Simulation summary

## La4CuAu (Pnma)
r²SCAN results
electric field gradient V_zz at Cu: -4.07 ×10²¹ V/m²
asymmetry parameter of the electric field gradient at Cu: 0.05
Cu NQCC (absolute value): 21.6 MHz
highest NQR transition frequency for Cu: 10.8 MHz

## Ni5Ir intermetallic (Amm2, #38)
r²SCAN results
Ni 3d PDOS at E_F (states/eV/Ni atom): 1.24
Ir 5d PDOS at E_F (states/eV/Ir atom): 0.93

## potassium copper chromium chloride KCuCrCl6 (C2, #5)
HSE06 results
maximum absolute site-projected moment within Cr spheres: 2.73 Bohr magnetons
maximum absolute site-projected moment within Cu spheres: 0.68 Bohr magnetons

## potassium cobalt oxide K8Co3O8 (C2/m, #12)
r²SCAN+U results
spontaneous magnetization: 0.33 T

## strontium yttrium iridium oxide SrYIrO6 (P-31c, #163)
HSE06 results
calculated smallest direct band-gap energy E_g,dir: 0.45 eV

## Sr2NiRh4Sn3 (P-4m2)
r²SCAN results
nickel 3d occupation number per atom: 8.8
E_F-referenced center of mass of the occupied Ni 3d partial DOS: -1.53 eV
rhodium 4d occupation number per atom: 8.6
E_F-referenced center of mass of the occupied Rh 4d partial DOS: -2.27 eV
tin 5s occupation number per atom: 1.5
E_F-referenced center of mass of the occupied Sn 5s partial DOS: -7.85 eV

## Ni3IrTe8 (C2/m)
r²SCAN+rVV10 results
interband imaginary permittivity ε″ at 3 eV: 9.9
interband imaginary permittivity ε″ at 5 eV: 6.2

## Ti6PdBi intermetallic (Pm-3, #200)
r²SCAN results
first-neighbor distance r(Ti–Ti): 2.47 Å
first-neighbor distance r(Ti–Pd): 2.86 Å
first-neighbor distance r(Ti–Bi): 2.92 Å

## Fe2O11Te4 (P21/c, #14)
r²SCAN+U results
maximum sphere-projected spin moment: 3.96 Bohr magnetons
energy of the lowest competing magnetic order relative to the lowest altermagnetic order: -5.5 meV per magnetic atom

## Mg5Au intermetallic (Cmcm, #63)
r²SCAN results
energy width ΔE of the hyperbolic window: 0.00 eV
average interband ε₂ between 800 and 2500 nm: 57

## ordered Sn0.75Ge0.25Te (P4/mmm, #123)
r²SCAN+rVV10 results
remark: metallic, and in good metals electrons carry most of the heat
Pugh's ratio B/G: 1.42
speed of sound (longitudinal): 3.82 km/s
transverse speed of sound: 2.30 km/s
average elastic wave velocity v_m: 2.55 km/s
Θ_D: 243 K
minimum lattice thermal conductivity: 0.48 W/mK

## C9H11Cd2NO13 (P-1, #2)
r²SCAN+rVV10 results
calculated smallest direct band-gap energy E_g,dir: 3.39 eV